{"compound": "CCCCC* → CCC* + C2* on Ir(211)", "method": "rev-vdW-DF2", "remark": "not checked against measurements", "reaction energy E_rxn, non-interacting separate adsorbates [eV]": -0.67}